Calculated properties

formula & symmetry & theory & heat of formation [eV atom⁻¹] \\
\hline
cubic IrCo7 & Fm-3m & r²SCAN & 0.0 \\